HSE gives CeBeSc2N4 in Cmcm a theoretical direct gap Eg^dir of 1.56 eV and a theoretical E_gap with SO coupling of 0.91 eV.
HSE predicts that Cs3As in P63cm, No. 185 has a theoretical direct gap Eg^dir of 0.71 eV and a theoretical E_gap with SO coupling of 0.65 eV.
HSE predicts that AgBiSeF2 in Cmcm has a theoretical direct gap Eg^dir of 2.99 eV, a theoretical E_gap with SO coupling of 2.39 eV and a theoretical Eg^dir (with SOC) of 2.74 eV.
HSE predicts that C14H18BrNOS in P21, No. 4 has a theoretical direct gap Eg^dir of 4.73 eV and a theoretical E_gap with SO coupling of 4.68 eV.
GW (G0W0 from r²SCAN) gives In2O3 in Pbcn a theoretical direct gap Eg^dir of 2.68 eV, a quasiparticle weight at the valence band maximum of 0.76, a renormalisation factor Z at the conduction-band minimum of 0.83, a theoretical E_gap with SO coupling of 2.68 eV and a theoretical Eg^dir (with SOC) of 2.68 eV. In the lab, In2O3 (Ia-3) shows an optical gap of 3.7 eV. In the lab, In2O3 (bixbyite, Ia-3) shows a band gap of 2.7 eV (indirect, from optical absorption, approximate).
HSE gives PbZrS3 in Pnma a theoretical direct gap Eg^dir of 2.02 eV, a theoretical E_gap with SO coupling of 2.00 eV and a theoretical Eg^dir (with SOC) of 2.00 eV.
GW (G0W0 from r²SCAN) predicts that La3CuSnS7 in P63, No. 173 has a theoretical direct gap Eg^dir of 2.97 eV, a quasiparticle weight at the valence band maximum of 0.73, a renormalisation factor Z at the conduction-band minimum of 0.78, a theoretical E_gap with SO coupling of 2.96 eV and a theoretical Eg^dir (with SOC) of 2.96 eV.
HSE gives GdYbAgS3 in C2/m, No. 12 a theoretical direct gap Eg^dir of 0.76 eV.